Computed values

* monoclinic Y₂Cd₃Si₂ (C2/m): PET-OMat-S (machine-learned potential) lowest optical-branch frequency at the BZ center (negative for an imaginary mode) 65.60 cm-1
* monoclinic NbFe₂Au₈ (C2/m): PBEsol atomic volume 16 A^3/atom